Simulation summary

compound, case, method, remark, "log10 of the forward rate constant in s⁻¹ (200 °C, per site at unit coverages)", "log10 of the forward rate constant in s⁻¹ (300 °C, per site at unit coverages)", "log10 of the forward rate constant in s⁻¹ (400 °C, per site at unit coverages)", "log10 of the backward rate constant in s⁻¹ (300 °C, per site at unit coverages)"
reaction Rh(C2H4)2(acac)* + O* → Rh(C2H4)2* + CH3C(O)2CHC(CH3)O* on Rh(100), acac: acetylacetonate, harmonic transition-state theory on r2SCAN+rVV10//rev-vdW-DF2, "the same calculation in rev-vdW-DF2 missed its lab check on barriers; only an estimate, as no saddle converged", -8.1, -4.4, -1.8, -6.2